Simulation summary

When a lone Pt adatom at an A-type step edge on the Pt(111) surface is calculated with RPBE (remark: the same calculation in r2SCAN+rVV10 missed its lab check on metal adatoms), the Ead at the lower side of the step edge (isolated-atom reference, negative = stable) is -4.576 eV.

We ran RPBE on a single Ta adatom at a type-A step edge (square microfacet) of Co(0001) (remark: the same calculation in r2SCAN+rVV10 missed its lab check on metal adatoms) and found that its Ead at the lower side of the step edge (isolated-atom reference, negative = stable) is -6.847 eV.

When one adsorbed Ir atom at a B-type step (triangular microfacet) of Ir(111) with an alternating Ir–Ag step edge is calculated with RPBE (remark: the same calculation in r2SCAN+rVV10 missed its lab check on metal adatoms; the adatom is metastable, as it's lower once it enters or rearranges the surface; the added element's arrangement is assumed), the Ead at the lower side of the step edge (isolated-atom reference, negative = stable) is -5.545 eV.

When a single Ru adatom at the triangular-microfacet B-type step edge of Ru(0001), In-substituted at every third edge site is calculated with DFT-PBEsol (remark: the same calculation in r2SCAN+rVV10 missed its lab check on metal adatoms; the adatom is metastable, as it's lower once it enters or rearranges the surface; functionals disagree on its spin; the added element's arrangement is assumed), the Ead at the lower side of the step edge (isolated-atom reference, negative = stable) is -6.808 eV.

When one adsorbed Cu atom at a B-type step (triangular microfacet) of Cu(111) with an alternating Cu–Zn step edge is calculated with r2SCAN+rVV10 (remark: this method missed its lab check on metal adatoms; the added element's arrangement is assumed), the Ead at the lower side of the step edge (isolated-atom reference, negative = stable) is -3.827 eV.

We ran r2SCAN+rVV10 on a single Rh adatom at a close-packed step on Rh(100) (remark: this method missed its lab check on metal adatoms; the program warned about an electronic state; the slab's magnetism may be an artefact) and found that its Ead at the lower side of the step edge (isolated-atom reference, negative = stable) is -5.450 eV.

When a single Mo adatom at a close-packed Mo(110) step with In occupying half of the edge sites in alternation is calculated with DFT-PBEsol (remark: the same calculation in r2SCAN+rVV10 missed its lab check on metal adatoms; the adatom is metastable, as it's lower once it enters or rearranges the surface; the added element's arrangement is assumed), the Ead at the lower side of the step edge (isolated-atom reference, negative = stable) is -6.514 eV.

We ran DFT-PBEsol on an Ag monomer at a B step, the kind with triangular microfacets, on Ag(111) (remark: the same calculation in r2SCAN+rVV10 missed its lab check on metal adatoms) and found that its Ead at the lower side of the step edge (isolated-atom reference, negative = stable) is -2.880 eV.

We ran r2SCAN+rVV10 on a single Ti adatom at an A step (with a square microfacet) of Ni(111) (remark: this method missed its lab check on metal adatoms) and found that its Ead at the lower side of the step edge (isolated-atom reference, negative = stable) is -5.751 eV.

We ran RPBE on a single Mo adatom at a B step (with a triangular microfacet) of Al(111) (remark: the same calculation in r2SCAN+rVV10 missed its lab check on metal adatoms; the adatom is metastable, as it's lower once it enters or rearranges the surface; functionals disagree on its spin) and found that its Ead at the lower side of the step edge (isolated-atom reference, negative = stable) is -4.037 eV.